When Ir3Au2B2 (space group P-4m2) is calculated with r2SCAN, the enthalpy of formation is -0.1 eV atom⁻¹.
When cadmium-doped GaSe with a dopant concentration of 10^17.4 cm⁻³, grown at 900 °C with anion share 0.98 and a hydrogen partial pressure of 10^−2.5 bar is calculated with HSE06 defect and phase energies in mass-action equilibrium, the chemical potential excess over saturation is -0.0104 eV.